orthorhombic Ca2PtO4 (space group Pbam, No. 55), nitrogen-on-oxygen substitution (next to 2 Pt), 1 in every 16 substituted by DFT-PBEsol -> M_tot per cell 1 Bohr magnetons, largest atomic spin magnetic moment 0.422 Bohr magnetons
orthorhombic SiP2 (space group Pnma), Ge substituting for P (site 1 of 4), 1 in 32 by rVV10 -> M_tot per cell 1 Bohr magnetons, largest atomic spin magnetic moment 0.194 Bohr magnetons
W2MoTe6 (space group P-6m2), Bi substituting for Mo, 1 in 4 by DFT-r2SCAN (remark: doubtful: the moment doesn't fit the electron count, so bands are partly filled on this k-mesh) -> M_tot per cell 2.554 Bohr magnetons, largest atomic spin magnetic moment 0.473 Bohr magnetons
t-zirconia, lutetium-on-zirconium substitution, 1 in every 8 substituted by DFT-PBEsol -> M_tot per cell 0.906 Bohr magnetons, largest atomic spin magnetic moment 0.053 Bohr magnetons
monoclinic CaAl2O4 (monocalcium aluminate) (space group P21/m, No. 11), hydrogen-on-oxygen substitution (site 3 of 4), 1 in every 16 substituted by DFT-r2SCAN -> M_tot per cell 1 Bohr magnetons, largest atomic spin magnetic moment 0.096 Bohr magnetons
triclinic Tl2Pb2Se3 (space group P-1, No. 2), indium-on-lead substitution, 1 in every 8 substituted by DFT-PBEsol (remark: doubtful: the moment doesn't fit the electron count, so bands are partly filled on this k-mesh) -> M_tot per cell 0.776 Bohr magnetons, largest atomic spin magnetic moment 0.126 Bohr magnetons
PbFCl-type EuOCl (space group P4/nmm), neutral Li interstitial, 24-atom cell by HSE12 -> M_tot per cell 49 Bohr magnetons, largest atomic spin magnetic moment 6.088 Bohr magnetons
orthorhombic Al2O3 (alumina) (space group Pbcn, No. 60), zirconium-on-aluminum substitution, 1 in every 16 substituted by LMBJ -> M_tot per cell 1 Bohr magnetons, largest atomic spin magnetic moment 0.768 Bohr magnetons